First-principles data

When the (100) surface plane of Rh2 Si1 Ti1 (I4/mmm, no. 139) (5.9 Å thick) is calculated with HSE12s+SOC (remark: doubtful), the work function is 4.20 eV.
We ran SG4 on Ge2 Ti1 (P2<sub>1</sub>/m, no. 11) (remark: doubtful: the average over energy may be far from the value at the Fermi level itself, and can even change the other way) and found that its density of states within about 0.4 eV of the Fermi level is 0.383 states/eV per atom.
When neutral Ni on the vanadium site in In1 Ni6 V1 (P4/mmm, no. 123) (32-atom supercell, referenced to the pure elements) is calculated with PET-OMat-S (machine-learned potential), the formation energy is 1.46 eV.
When Ag1 Au5 Zn4 (P4/mmm, no. 123) is calculated with r2SCAN+SOC, the density of states within about 0.2 eV of the Fermi level is 0.245 states/eV per atom.
When the (100) surface plane of Pd7 Si2 Y1 (I4/mmm, no. 139) (6.0 Å thick) is calculated with r2SCAN+D3(BJ), the work function is 4.42 eV.
We ran DFT (r2SCAN) on the (100) surface plane of B1 Ir1 N1 Sr1 (P4/nmm, no. 129) (5.6 Å thick) and found that its mean distance to the nearest neighbour is 1.891 Å, its distance between the film's outermost nuclei is 3.680 Å and its shortest distance between two atoms is 1.341 Å.
We ran vdW-DF-cx on the (001) surface plane of Hf1 Si1 Ta1 (I4/mmm, no. 139) (14.5 Å thick) and found that its surface energy is 2.31 J/m2.
We ran DFT (PBEsol) on the (101) surface plane of Ag9 Cu1 (P4/mmm, no. 123) (11.3 Å thick) and found that its surface energy is 1.25 J/m2.
When As1 Hf6 Mn1 P1 (P-6, no. 174) is calculated with DFT (r2SCAN), the density of states within about 0.4 eV of the Fermi level is 0.632 states/eV per atom, the spin polarisation near the Fermi level is -1.66 % and the largest spin moment on one atom is 1.887 μB.
We ran DFT (PBEsol) on a Ge substitutional on As (next to 4 Ga) in As5 B1 Ga4 (I-4, no. 82) (1 of 15 replaced) and found that its substitution energy is 1.24 eV.
We ran TM on a neutral Cs vacancy in CsRbS2 (Imm2) (32-atom cell, from the pure elements) (remark: doubtful: it includes the strain energy of another functional's geometry) and found that its formation energy is 2.92 eV.
When Bi2 In3 O4 Sc1 (Amm2, no. 38) is calculated with DFT (r2SCAN), the density is 7.679 g/cm³, the mean distance to the nearest neighbour is 2.367 Å, the lattice constant a is 5.302 Å, the lattice constant b is 5.308 Å, the lattice constant c is 13.39 Å and the mean distance from Sc to its 4 nearest neighbours is 2.044 Å.
When Sb6S3Se2Te4 (Cm) is calculated with PET-OMAD-S+D3(BJ) (machine-learned potential), the bulk modulus is 44 GPa.
When Mo4C3Si (Pmm2) is calculated with DFT (r2SCAN), the density of states within about 0.4 eV of the Fermi level is 0.348 states/eV per atom.
We ran DFT (PBEsol) on Al1 In2 Rh1 (Pnma, no. 62) (remark: doubtful) and found that its lattice constant b is 8.270 Å and its lattice constant c is 5.367 Å.
When the (001) surface plane of Eu5 Pd2 (C2/c, no. 15) (11.4 Å thick) is calculated with DFT (PBEsol), the net magnetic moment is 5.12 μB/atom.
We ran BEEF-vdW on a neutral missing Fe atom in Fe1 Ta3 (Pm-3n, no. 223) (periodic cell with 32 atoms) and found that its density of states within about 0.4 eV of the Fermi level is 0.839 states/eV per atom.
We ran hybrid DFT (HSE06) on a Cd substitutional on Ag in Ag2 Mg13 (P-1, no. 2) (1 of 6 replaced) (remark: doubtful: the k-mesh, or the interpolation on it, may be too coarse) and found that its substitution energy is 0.25 eV.
When a Rh substitutional on In in In1 N1 (1 of 18 replaced) is calculated with DFT (r2SCAN), the substitution energy is 3.59 eV.
We ran MACE-MPA-0 (machine-learned potential) on Al3 Co1 Sn2 Y3 (P-62m, no. 189) and found that its elastic constant C44 is 71.71 GPa, its Poisson's ratio (Hill average) is 0.245, its longitudinal speed of sound in a polycrystal is 5.088 km/s, its transverse speed of sound in a polycrystal is 2.957 km/s and its elastic Debye temperature is 351.3 K.
We ran DFT (r2SCAN) on the (110) surface of Sc4AgZn5 (P4/mmm) (9.3 Å film) and found that its mean distance to the nearest neighbour is 2.774 Å, its distance between the film's outermost nuclei is 7.246 Å and its shortest distance between two atoms is 2.651 Å.
When Li5 Nb2 O8 Pb1 (P2, no. 3) (long dopant–dopant distance) is calculated with HISS (remark: doubtful: it includes the strain energy of another functional's geometry), the interaction energy of the pair (negative for attraction) is -0.163 eV.
We ran B1WC on neutral Pb on the Se site (next to 6 Sn) in Pb3 S4 Se2 Sn3 (P3m1, no. 156) (periodic cell with 36 atoms) (remark: doubtful) and found that its net spin moment of the cell is 0.500 μB and its largest spin moment on one atom is 0.048 μB.
When C1 Cr1 Mo1 N1 (P-3m1, no. 164) is calculated with PET-OMat-S (machine-learned potential) (remark: without LO-TO splitting), the highest zone-center phonon frequency is 756 cm-1.
When C1 Nb1 Sn1 Ti1 (P-6m2, no. 187) is calculated with DFT (r2SCAN), the density of states within about 0.4 eV of the Fermi level is 0.518 states/eV per atom.
We ran DFT (r2SCAN) on the (110) surface of In2SbSe (P4/mmm) (8.9 Å film) (remark: doubtful) and found that its work function is 4.29 eV.
We ran BLYP on Ag2 Al1 La8 (C2/m, no. 12) (remark: doubtful: it includes the strain energy of another functional's geometry) and found that its formation energy is -0.15 eV/atom.
When Hf4BN3 (Pm-3m) is calculated with TPSS, the density of states within about 0.4 eV of the Fermi level is 0.273 states/eV per atom.
When the (100) surface plane of As3 Cu1 Ge2 (Imm2, no. 44) (4.0 Å thick) is calculated with hybrid DFT (HSE06), the electron affinity is 4.15 eV.
When the (100) surface plane of Nb1 Ni1 Si2 Zr1 (C2/m, no. 12) (8.7 Å thick) is calculated with DFT (r2SCAN), the mean distance to the nearest neighbour is 2.445 Å, the distance between the film's outermost nuclei is 7.825 Å and the shortest distance between two atoms is 2.250 Å.
When the (100) surface plane of Ni2 Pd1 (Immm, no. 71) (3.9 Å thick) is calculated with DFT (PBEsol), the net magnetic moment is 0.63 μB/atom.
We ran DFT (PBEsol) on Cd substituting for Ca in SrCa2Zn2 (P4/mbm) (6.25% Cd) and found that its density of states within about 0.4 eV of the Fermi level is 0.770 states/eV per atom.